First-principles data

HSE06 run on Si dangling bond (backed by two Si and one O) with B in place of the Si near the interface of SiO2 on Si0.75Ge0.25(001) strained to Si, Si0.75Ge0.25 side of interface 2, d = 0.8 Å (remark: one site in one model) finished: net spin moment, q = 0 = 0.00 Bohr magnetons, nearest-neighbor distance of the B atom, to O, charge state 0 = 1.341 angstrom, IAO charge on the boron atom (q = 0) = 0.06 e